First-principles data

At the GGA-PBEsol level, Mn on the Mo site in GaMo2C MAX phase (space group P63/mmc) (1/16 substitution) shows a density of states N(E) averaged over approximately EF ± 0.4 eV of 0.578 states/eV per atom, a spin polarisation of the electronic states near the Fermi level of -0.74 %, a M_tot per cell of 2.331 μB and a highest spin moment of any atom of 2.099 μB.